[GGA-PBEsol] B3BiAsSb [P3m1]: elastic constant C13 = 36.54 GPa, elastic constant C33 = 248.4 GPa, elastic constant C44 = 75.44 GPa, Poisson's ratio (Voigt–Reuss–Hill average) = 0.183, speed of sound (longitudinal, polycrystalline) = 5.545 km s⁻¹, S-wave velocity of the polycrystalline material = 3.455 km s⁻¹
[LDA] VNbN2 [P-3m1]: elastic constant C13 = 201.2 GPa, elastic constant C33 = 845.8 GPa, elastic constant C44 = 297.0 GPa, Poisson's ratio (Voigt–Reuss–Hill average) = 0.247, speed of sound (longitudinal, polycrystalline) = 9.230 km s⁻¹, S-wave velocity of the polycrystalline material = 5.352 km s⁻¹